Simulation summary

* amorphous ternary oxide containing indium and zinc in a mole ratio of 1 to 2, In atom (neighbours O at 2.11, 2.11, 2.14 and 2.19 Å; H at 1.88 Å; nearest metal Zn at 2.88 Å; 1.88 Å from the defect) at interstitial H (charge -1; as H on metal; nearest metals In at 1.9 Å, Zn at 2.0 Å, In at 2.2 Å, In at 3.2 Å and In at 3.2 Å): LAK ΔSCF on r2SCAN geometries (remark: not checked against measurements; a learned potential made the glass; usually not the lowest form at this charge; without the cell's charged background, about 0.2 eV higher per unit of positive charge) In 3d XPS binding energy shift vs. the mean over In atoms in the defect-free film -0.21 eV
* amorphous In-Ga-Zn-O (In:Ga:Zn = 1:4:1), In atom (with a share of the trapped electrons; neighbours O at 2.15, 2.16, 2.19, 2.39 and 2.43 Å; nearest metal In at 2.84 Å; 3.07 Å from the defect) at interstitial H (charge -1; as a hydroxyl; nearest metals Zn at 2.7 Å, In at 2.7 Å, In at 3.1 Å, Zn at 3.2 Å and Ga at 3.3 Å): LAK ΔSCF on r2SCAN geometries (remark: not checked against measurements; a learned potential made the glass; metals trap two of the electrons, and in HSE06 such forms are almost never as stable as charge +1; without the cell's charged background, about 0.2 eV higher per unit of positive charge) In 3d XPS binding energy shift vs. the mean over In atoms in the defect-free film -0.22 eV
* amorphous In-Ga-Zn-O (In:Ga:Zn = 4:2:3), In atom (with a share of the trapped electrons; neighbours O at 2.16, 2.19, 2.24 and 2.24 Å; nearest metal In at 3.16 Å; 1.96 Å from the defect) at an O vacancy holding one H (charge -1; as H on metal; the missing O was bonded to 3 In and 1 Zn; nearest metals In at 2.0 Å, In at 2.0 Å, Zn at 2.3 Å, In at 2.7 Å and Zn at 3.2 Å): HSE06 ΔSCF on r2SCAN geometries (remark: not checked against measurements; a learned potential made the glass; it may ionize in a larger cell; metals trap two of the electrons, and in HSE06 such forms are almost never as stable as charge +1; without the cell's charged background, about 0.2 eV higher per unit of positive charge) In 3d XPS binding energy shift vs. the mean over In atoms in the defect-free film -0.93 eV
* amorphous In-Zn oxide (In:Zn = 1:1), In atom (neighbours O at 2.11, 2.12, 2.15 and 2.15 Å; H at 1.88 Å; nearest metal In at 3.19 Å; 1.88 Å from the defect) at interstitial H (charge -1; as H on metal; nearest metals In at 1.9 Å, In at 2.0 Å, In at 2.6 Å, In at 3.2 Å and In at 3.5 Å): HSE06 ΔSCF on r2SCAN geometries (remark: not checked against measurements; a learned potential made the glass; usually not the lowest form at this charge; without the cell's charged background, about 0.2 eV higher per unit of positive charge) In 3d XPS binding energy shift vs. the mean over In atoms in the defect-free film -0.04 eV
* amorphous ternary oxide containing indium and zinc in a mole ratio of 1 to 3, In atom (with a share of the trapped electrons; neighbours O at 2.19, 2.22, 2.29 and 2.38 Å; nearest metal Zn at 2.82 Å; 2.88 Å from the defect) at interstitial H (charge -1; as a hydroxyl; nearest metals Zn at 2.4 Å, Zn at 2.7 Å, Zn at 2.7 Å, In at 2.8 Å and In at 2.9 Å): LAK ΔSCF on r2SCAN geometries (remark: not checked against measurements; a learned potential made the glass; it may ionize in a larger cell; metals trap two of the electrons, and in HSE06 such forms are almost never as stable as charge +1; includes a lasting rearrangement of the glass; without the cell's charged background, about 0.2 eV higher per unit of positive charge) In 3d XPS binding energy shift vs. the mean over In atoms in the defect-free film -0.74 eV
* amorphous In-Ga-Zn oxide (In:Ga:Zn = 2:1:1), In atom (neighbours O at 2.07, 2.10, 2.12, 2.21 and 2.22 Å; nearest metal Zn at 3.15 Å), defect-free, quenched sample 8: LAK ΔSCF on r2SCAN geometries (remark: not checked against measurements; a learned potential made the glass) In 3d XPS binding energy shift vs. the mean over In atoms in the defect-free film -0.08 eV
* amorphous In-Ga-Zn-O (In:Ga:Zn = 10:1:1), In atom (with a share of the trapped electrons; neighbours O at 2.07, 2.13 and 2.13 Å; H at 2.34 Å; nearest metal In at 2.97 Å; 1.66 Å from the defect) at an O vacancy with one H 3.6 Å away (charge -1; as H on metal; the missing O was bonded to 3 In and 1 Zn; the metals nearest to the vacant site are In at 1.7 Å, In at 2.0 Å, In at 2.3 Å, In at 3.5 Å and In at 3.9 Å): r2SCAN ΔSCF (remark: not checked against measurements; a learned potential made the glass; it may ionize in a larger cell; metals trap two of the electrons, and in HSE06 such forms are almost never as stable as charge +1; without the cell's charged background, about 0.2 eV higher per unit of positive charge) In 3d XPS binding energy shift vs. the mean over In atoms in the defect-free film -0.25 eV